DFT results

formula; system; functional; remark; result
GaAs; antisite gallium on the arsenic sublattice adjacent to the hydrogen interstitial, charge -1, Cs symmetry, local vibrational mode: the highest of 3, an asymmetric Ga-H-Ga stretch; r²SCAN; the cell may be too small; "proportion of the vibrational mode's kinetic energy localised on the hydrogen of the defect 0.99; angle between ⟨111⟩ and the displacement of the defect H atom 1 deg"
ZnTe; chlorine substitutional on tellurium adjacent to a phosphorus substitutional on tellurium, charge 0, Cs symmetry, local vibrational mode: the 6th highest of 9, mostly of atoms other than the defect's P and Cl, in a phonon gap; r²SCAN; -; "higher of the kinetic energy distribution (KED) fractions for the 2 zinc atoms 2.33 Å from the defect's phosphorus 0.09; fraction of the mode's kinetic energy on a nearby Te atom 0.09; kinetic energy distribution (KED) fraction for one zinc atom 2.28 Å from the defect's phosphorus 0.07; kinetic energy distribution (KED) fraction for one zinc atom 2.34 Å from the defect's phosphorus 0.06; mode KE fraction on one Zn at 2.33 Å from defect P (lower of 2 values) 0.05; proportion of the vibrational mode's kinetic energy localised on the phosphorus of the defect 0.03"